According to DFT-r2SCAN, Y5Ta2O12 [C2/m] has a states at Fermi level with spin-orbit coupling of 0.06 per eV per atom and a cohesive energy with spin-orbit coupling of 7.29 eV/atom.
According to r2SCAN+rVV10, Ta2IrS6 [#12] has a states at Fermi level with spin-orbit coupling of 0.14 per eV per atom and a cohesive energy with spin-orbit coupling of 5.51 eV/atom.
According to DFT-r2SCAN, Nb6VW2 [#12] has a states at Fermi level with spin-orbit coupling of 1.09 per eV per atom and a cohesive energy with spin-orbit coupling of 6.42 eV/atom.
According to DFT-r2SCAN, Ta4CrMn3 [#123] has a states at Fermi level with spin-orbit coupling of 0.34 per eV per atom and a cohesive energy with spin-orbit coupling of 5.50 eV/atom.
According to DFT-r2SCAN, HfPdAu [I4mm] has a states at Fermi level with spin-orbit coupling of 0.34 per eV per atom.
According to DFT-r2SCAN, Sc3HfIn [#11] has a states at Fermi level with spin-orbit coupling of 0.81 per eV per atom.
According to DFT-r2SCAN, Rh3IrZn4 [P4/mmm] has a states at Fermi level with spin-orbit coupling of 0.56 per eV per atom and a cohesive energy with spin-orbit coupling of 3.87 eV/atom.
At the DFT-r2SCAN level, SrAu2In2 [#139] shows a states at Fermi level with spin-orbit coupling of 0.48 per eV per atom.
According to DFT-r2SCAN, Y2IrCu2 [C2/m] has a states at Fermi level with spin-orbit coupling of 0.50 per eV per atom and a cohesive energy with spin-orbit coupling of 4.91 eV/atom.
At the DFT-r2SCAN level, Ta2Nb5Sn [I4/mmm] shows a states at Fermi level with spin-orbit coupling of 1.06 per eV per atom.
According to DFT-r2SCAN, Nb2Co3Pt4 [C2/m] has a states at Fermi level with spin-orbit coupling of 0.46 per eV per atom and a cohesive energy with spin-orbit coupling of 5.68 eV/atom.
According to DFT-r2SCAN, ZrTa4Nb5 [P4/mmm] has a states at Fermi level with spin-orbit coupling of 1.40 per eV per atom and a cohesive energy with spin-orbit coupling of 6.71 eV/atom.
According to DFT-r2SCAN, Ba4SrIn5Sn [#187] has a states at Fermi level with spin-orbit coupling of 0.32 per eV per atom.
At the DFT-r2SCAN level, Mn2FeIrP2 [#26] shows a states at Fermi level with spin-orbit coupling of 0.55 per eV per atom and a cohesive energy with spin-orbit coupling of 4.60 eV/atom.
According to r2SCAN+rVV10, MnSnS3 [#62] has a states at Fermi level with spin-orbit coupling of 0.19 per eV per atom.
At the DFT-r2SCAN level, HfReSi2 [#55] shows a states at Fermi level with spin-orbit coupling of 0.46 per eV per atom.